DFT results

| compound | method | remark | log10(k_des/s⁻¹) at 200 °C | log10(k_des/s⁻¹) at 300 °C | log10(k_des/s⁻¹) at 400 °C |
|---|---|---|---|---|---|
| adsorbed SiF2 on Si-terminated CoSi2(111) | detailed balance with unit sticking on optB88-vdW//rev-vdW-DF2 | the same calculation in rev-vdW-DF2 missed its lab check on binding energies | -2.8 | 0.5 | 2.9 |
| SiH2F2 adsorbed on Ni/Si-terminated NiSi(010) (axes b < a < c) | detailed balance with unit sticking on optB88-vdW//rev-vdW-DF2 | the same calculation in rev-vdW-DF2 missed its lab check on binding energies | 9.5 | 10.7 | 11.6 |
| NH3 adsorbed on Ir(211) | detailed balance with unit sticking on RPBE//rev-vdW-DF2 | the same calculation in rev-vdW-DF2 missed its lab check on binding energies | 6.4 | 7.9 | 9.0 |
| cyclo[C(C(CH2)(CH3))CHCHC(CH3)CHCH] adsorbed on Ru(0001) | detailed balance with unit sticking on r2SCAN+rVV10//rev-vdW-DF2 | the same calculation in rev-vdW-DF2 missed its lab check on binding energies | -28.8 | -20.2 | -14.2 |
| adsorbed MoI4 on silicon-terminated MoSi2(10-11) (hexagonal polymorph) | detailed balance with unit sticking on RPBE//rev-vdW-DF2 | the same calculation in rev-vdW-DF2 missed its lab check on binding energies; the surface itself rearranges | 3.7 | 6.3 | 8.2 |
| adsorbed CH3CH2CH3 on Si-terminated Mo5Si3(110) | detailed balance with unit sticking on optB88-vdW//rev-vdW-DF2 | the same calculation in rev-vdW-DF2 missed its lab check on binding energies | 11.0 | 11.6 | 12.0 |
| PH3 adsorbed at the Ni-terminated (100) face of δ-Ni2Si, with axes b < a < c | detailed balance with unit sticking on optB88-vdW//rev-vdW-DF2 | the same calculation in rev-vdW-DF2 missed its lab check on binding energies | 0.3 | 2.8 | 4.6 |
| cyclo-CH(CH2CH3)CH2CH2CH2CH2 adsorbed on the Al/Co-terminated CoAl(110) surface | detailed balance with unit sticking on rev-vdW-DF2 | this method missed its lab check on binding energies | 9.5 | 10.8 | 11.7 |
| CH3I on Al/Sc-terminated Al3Sc(111) | detailed balance with unit sticking on r2SCAN+rVV10//rev-vdW-DF2 | the same calculation in rev-vdW-DF2 missed its lab check on binding energies | 7.3 | 8.5 | 9.4 |
| C6H6_ads on molybdenum (110) | detailed balance with unit sticking on r2SCAN+rVV10//rev-vdW-DF2 | the same calculation in rev-vdW-DF2 missed its lab check on binding energies | -13.3 | -8.1 | -4.5 |
| SiCl3N(CH3)2* on Si-terminated t-WSi2(112) | detailed balance with unit sticking on r2SCAN+rVV10//rev-vdW-DF2 | the same calculation in rev-vdW-DF2 missed its lab check on binding energies | 7.9 | 9.7 | 10.9 |
| BH2Cl_ads on cobalt (0001) | detailed balance with unit sticking on RPBE//rev-vdW-DF2 | the same calculation in rev-vdW-DF2 missed its lab check on binding energies | 5.4 | 7.4 | 8.8 |
| BH2Cl_ads on rhodium (211) | detailed balance with unit sticking on r2SCAN+rVV10//rev-vdW-DF2 | the same calculation in rev-vdW-DF2 missed its lab check on binding energies; the slab's lower magnetic state isn't used | -14.1 | -8.7 | -5.0 |
| AlI on Al/Ir-terminated IrAl(110) | detailed balance with unit sticking on optB88-vdW//rev-vdW-DF2 | the same calculation in rev-vdW-DF2 missed its lab check on binding energies | -18.2 | -12.2 | -8.0 |
| CH3C(CH3)NH_ads on tungsten (110) | detailed balance with unit sticking on rev-vdW-DF2 | this method missed its lab check on binding energies | -5.6 | -1.4 | 1.5 |
| N2 adsorbed on Si-terminated NbSi2(10-12) | detailed balance with unit sticking on optB88-vdW//rev-vdW-DF2 | the same calculation in rev-vdW-DF2 missed its lab check on binding energies | 11.2 | 11.9 | 12.3 |
| SiH3OC(CH3)(CHC(CH3)(O)) adsorption on Co/Si-terminated CoSi(100) | detailed balance with unit sticking on RPBE//rev-vdW-DF2 | the same calculation in rev-vdW-DF2 missed its lab check on binding energies; a lower, chelated state may have been missed | 9.2 | 11.1 | 12.4 |
| Pt(CH2CHCH2)2 adspecies on the Si-terminated (011) surface of PtSi (cell axes b < a < c) | detailed balance with unit sticking on RPBE//rev-vdW-DF2 | the same calculation in rev-vdW-DF2 missed its lab check on binding energies | -7.1 | -2.8 | 0.2 |
| cyclo[CH2CH2CH2CHCH] adsorbed on Al/Rh-terminated RhAl(110) | detailed balance with unit sticking on r2SCAN+rVV10//rev-vdW-DF2 | the same calculation in rev-vdW-DF2 missed its lab check on binding energies | 3.4 | 5.9 | 7.6 |
| SiHF3 on Si-terminated C54-TiSi2(111) | detailed balance with unit sticking on optB88-vdW//rev-vdW-DF2 | the same calculation in rev-vdW-DF2 missed its lab check on binding energies; a pose with a barely broken bond is lower; some starts fell apart, so it may be short-lived | 12.9 | 13.2 | 13.3 |
| AlH2Cl on Al/Ni-terminated NiAl(110) | detailed balance with unit sticking on r2SCAN+rVV10//rev-vdW-DF2 | the same calculation in rev-vdW-DF2 missed its lab check on binding energies | -7.7 | -3.4 | -0.5 |
| AlCpI2 adsorbed on Al-terminated γ-TiAl(110) | detailed balance with unit sticking on r2SCAN+rVV10//rev-vdW-DF2 | the same calculation in rev-vdW-DF2 missed its lab check on binding energies; some starts fell apart, so it may be short-lived; the slab's lower magnetic state isn't used | -2.0 | 1.3 | 3.7 |
| adsorbed NO on Si-terminated Mo3Si(110) | detailed balance with unit sticking on RPBE//rev-vdW-DF2 | the same calculation in rev-vdW-DF2 missed its lab check on binding energies | -2.9 | 0.4 | 2.7 |
| HCHO adsorbed on Si-terminated MnP-type RhSi(011) (axes b < a < c) | detailed balance with unit sticking on optB88-vdW//rev-vdW-DF2 | the same calculation in rev-vdW-DF2 missed its lab check on binding energies | 1.0 | 3.8 | 5.7 |